optB88-vdW gives ordered NbSe0.75S1.25 (space group Cm, #8) (remark: doubtful: it includes the strain energy of another functional's geometry) an energy of mixing from NbSe2 and NbS2 in the P-3m1 structure of -0.166 meV/atom.